bare Pt(111), tetrakis(dimethylamido)hafnium adsorbed on a full inhibitor layer of butanal (bound by butanal → C4H7O* + ½ H2; 5.4 per nm²), 1.67 nm² cell by transition-state theory on r2SCAN+rVV10 (remark: not checked against measurements; the reference layer relaxed to a lower form; with estimated vibrations) => log10 of the rate constant of molecular desorption in s⁻¹ (150 °C) 12.9
bare Ru(0001) slab, (cyclopentadienyl)tris(dimethylamido)hafnium adsorbed on a full inhibitor layer of 1-octanethiol (bound by OctSH → C8H17S* + ½ H2; 5.7 per nm²), less one molecule per cell,, A = 1.57 nm² per cell by transition-state theory on optB88-vdW//r2SCAN+rVV10 (remark: not checked against measurements; the reference layer relaxed to a lower form; with estimated vibrations) => log10 of the rate constant of molecular desorption in s⁻¹ (150 °C) 10.8, log10 of the rate constant of molecular desorption in s⁻¹ (250 °C) 12.4
amorphous SiO2 with 4.1×10¹⁴ OH/cm², (ethylcyclopentadienyl)(pyrrolyl)ruthenium adsorbed on a full inhibitor layer of (dimethylamino)trimethylsilane (bound by SiMe3(NMe2) + H* → SiC3H9* + C2H7N; 2.8 per nm²), A = 1.45 nm² per cell by transition-state theory on optB88-vdW//r2SCAN+rVV10 (remark: not checked against measurements; one patch of a glass that a learned potential made; the slab has a lower form; with estimated vibrations) => log10 of the rate constant of molecular desorption in s⁻¹ (150 °C) 9.1, log10 of the rate constant of molecular desorption in s⁻¹ (250 °C) 10.8, log10 of the rate constant of molecular desorption in s⁻¹ (350 °C) 12.0
bare W(110) slab, tetrakis(dimethylamido)zirconium adsorbed on a full inhibitor layer of butanethiol (bound by BuSH → C4H9S* + ½ H2; 6.1 per nm²), A = 1.48 nm² per cell by transition-state theory on optB88-vdW//r2SCAN+rVV10 (remark: not checked against measurements; with estimated vibrations) => log10 of the rate constant of molecular desorption in s⁻¹ (150 °C) 12.2
amorphous MoO3 with 4.1 OH per nm² (a model of molybdenum's native oxide), bis(ethylcyclopentadienyl)ruthenium adsorbed on a full inhibitor layer of butylphosphonic acid (bound by BuPO3H2 + OH* → PC4H10O3* + H2O; 3.4 per nm²), 1.46 nm² cell by transition-state theory on rev-vdW-DF2//r2SCAN+rVV10 (remark: not checked against measurements; one patch of a glass that a learned potential made; with estimated vibrations) => log10 of the rate constant of molecular desorption in s⁻¹ (150 °C) 12.4
dimerized (100) face of Si0.5Ge0.5 (2×1 reconstruction, every dimer atom singly H-terminated), Si3H8 adsorbed, A = 1.22 nm² per cell by transition-state theory on ωB97M-V//r2SCAN+rVV10 (remark: not checked against measurements; one random arrangement of the alloy) => log10 of the rate constant of molecular desorption in s⁻¹ (150 °C) 10.7, log10 of the rate constant of molecular desorption in s⁻¹ (250 °C) 11.9, log10 of the rate constant of molecular desorption in s⁻¹ (350 °C) 12.7
Si(110) slab with one H adsorbed on each Si atom of the top layer, Si3H8 adsorbed, A = 1.25 nm² per cell by transition-state theory on HSE06-D3(BJ)//r2SCAN+rVV10 (remark: not checked against measurements) => log10 of the rate constant of molecular desorption in s⁻¹ (150 °C) 11.6, log10 of the rate constant of molecular desorption in s⁻¹ (250 °C) 12.5, log10 of the rate constant of molecular desorption in s⁻¹ (350 °C) 13.1
amorphous Ta2O5 at 4.7 OH per nm² with surface O-MoOF3* formed via O-H* + MoOF4 → O-MoOF3* + HF, H2 adsorbed, A = 1.27 nm² per cell by transition-state theory on rev-vdW-DF2//r2SCAN+rVV10 (remark: not checked against measurements; one patch of a glass that a learned potential made; the precursor's own reaction is doubtful; the slab has a lower form) => log10 of the rate constant of molecular desorption in s⁻¹ (150 °C) 12.4, log10 of the rate constant of molecular desorption in s⁻¹ (250 °C) 12.4, log10 of the rate constant of molecular desorption in s⁻¹ (350 °C) 12.3, log10 of the rate constant of molecular desorption in s⁻¹ (450 °C) 12.3
amorphous HfO2 with 6.7 OH per nm², tetrakis(dimethylamido)hafnium adsorbed on a full inhibitor layer of butanoic acid (bound by nPrCOOH + OH* → C4H7O2* + H2O; 5.0 per nm²), 1.19 nm² cell by transition-state theory on ωB97M-V//r2SCAN+rVV10 (remark: not checked against measurements; one patch of a glass that a learned potential made; with estimated vibrations) => log10 of the rate constant of molecular desorption in s⁻¹ (150 °C) 10.8, log10 of the rate constant of molecular desorption in s⁻¹ (250 °C) 12.4
bare Cu(111) slab, tetrakis(dimethylamido)hafnium adsorbed on a full inhibitor layer of butanoic acid (bound by nPrCOOH → C4H7O2* + ½ H2; 6.1 per nm²), less one molecule per cell,, A = 1.48 nm² per cell by transition-state theory on optB88-vdW//r2SCAN+rVV10 (remark: not checked against measurements; with estimated vibrations) => log10 of the rate constant of molecular desorption in s⁻¹ (150 °C) 10.8, log10 of the rate constant of molecular desorption in s⁻¹ (250 °C) 12.4
TiN(100) (clean surface), GaCl3 adsorbed on a full inhibitor layer of butanethiol (bound by BuSH → C4H9S* + ½ H2; 5.6 per nm²), less one molecule per cell,, A = 1.78 nm² per cell by transition-state theory on rev-vdW-DF2//r2SCAN+rVV10 (remark: not checked against measurements; the reference layer relaxed to a lower form; with estimated vibrations) => log10 of the rate constant of molecular desorption in s⁻¹ (150 °C) 12.6
AlN(0001), with NH2 on three in four of the top Al atoms and NH3 on the rest, carrying the product of N-H* + Ru(acac)2(CO)2 → N-Ru(acac)(CO)2* + Hacac, H2 adsorbed, 1.00 nm² cell by transition-state theory on HSE06-D3(BJ)//r2SCAN+rVV10 (remark: not checked against measurements; the polar slab has an unscreened field; the precursor's own reaction is doubtful) => log10 of the rate constant of molecular desorption in s⁻¹ (450 °C) 13.1
NiAl(110) (clean surface), bis(ethylcyclopentadienyl)ruthenium adsorbed on a full inhibitor layer of butanethiol (bound by BuSH → C4H9S* + ½ H2; 6.5 per nm²), A = 0.92 nm² per cell by transition-state theory on optB88-vdW//r2SCAN+rVV10 (remark: not checked against measurements; crowded by its periodic images; with estimated vibrations) => log10 of the rate constant of molecular desorption in s⁻¹ (150 °C) 8.1, log10 of the rate constant of molecular desorption in s⁻¹ (250 °C) 10.0, log10 of the rate constant of molecular desorption in s⁻¹ (350 °C) 11.3
Cu2O(100) with 5.6 bridging OH per nm² (a model of copper's native oxide), carrying the product of Mo(C6H6)2 → C12H11Mo* + H* (by C-H scission), H2 adsorbed, A = 1.43 nm² per cell by transition-state theory on rev-vdW-DF2//r2SCAN+rVV10 (remark: not checked against measurements; the precursor's own reaction is doubtful) => log10 of the rate constant of molecular desorption in s⁻¹ (350 °C) 13.1, log10 of the rate constant of molecular desorption in s⁻¹ (450 °C) 13.1
amorphous Al2O3 with 7.2×10¹⁴ OH/cm², H2 adsorbed on a full inhibitor layer of 2,2,6,6-tetramethyl-3,5-heptanedione (enol) (bound by Hthd + OH* → C11H19O2* + H2O; 1.8 per nm²), A = 1.11 nm² per cell by transition-state theory on optB88-vdW//r2SCAN+rVV10 (remark: r2SCAN+rVV10 missed its lab check on layers' densities and losses; one patch of a glass that a learned potential made; the slab has a lower form) => log10 of the rate constant of molecular desorption in s⁻¹ (150 °C) 12.9
hydroxylated monoclinic ZrO2(-111), with 4.5 bridging OH per nm², carrying the product of Ru(dmbd)(CO)3 → Ru(dmbd)(CO)2* + CO, H2 adsorbed, A = 1.33 nm² per cell by transition-state theory on optB88-vdW//r2SCAN+rVV10 (remark: not checked against measurements) => log10 of the rate constant of molecular desorption in s⁻¹ (150 °C) 12.8
amorphous WO3 with 4.1 OH per nm² (a model of tungsten's native oxide), carrying the product of O-H* + Mo(MeCp)(CO)2(NO) → O-Mo(CO)2(NO)* + MeCpH, H2 adsorbed, A = 1.46 nm² per cell by transition-state theory on rev-vdW-DF2//r2SCAN+rVV10 (remark: not checked against measurements; includes a rearrangement of the surface; one patch of a glass that a learned potential made; the precursor's own reaction is doubtful) => log10 of the rate constant of molecular desorption in s⁻¹ (150 °C) 11.7, log10 of the rate constant of molecular desorption in s⁻¹ (250 °C) 12.3, log10 of the rate constant of molecular desorption in s⁻¹ (350 °C) 12.8, log10 of the rate constant of molecular desorption in s⁻¹ (450 °C) 13.1
β-Si3N4(0001) with 6.0 OH and 6.0 NH per nm², carrying the product of O-H* + Mo(PhEt)2 → O-Mo(PhEt)(PhEt·H)*, H2 adsorbed, A = 1.50 nm² per cell by transition-state theory on ωB97M-V//r2SCAN+rVV10 (remark: not checked against measurements; the reference surface relaxed to a lower form; the slab has a lower form) => log10 of the rate constant of molecular desorption in s⁻¹ (150 °C) 12.8, log10 of the rate constant of molecular desorption in s⁻¹ (250 °C) 12.8, log10 of the rate constant of molecular desorption in s⁻¹ (350 °C) 12.8, log10 of the rate constant of molecular desorption in s⁻¹ (450 °C) 12.8